Calculated properties

| Compound | Case | Method | Remark | Electron energy at which the ionization cross section peaks [eV] |
|---|---|---|---|---|
| gaseous CFClI2 | name: chlorofluorodiiodomethane | binary-encounter-Bethe (BEB) theory on G0W0 levels//ωB97X-D3(BJ) | not checked against measurements | 64 |
| gaseous MgH(NEt2) | name: (diethylamido)hydridomagnesium | binary-encounter-Bethe (BEB) theory on G0W0 levels//ωB97X-D3(BJ) | not checked against measurements | 68 |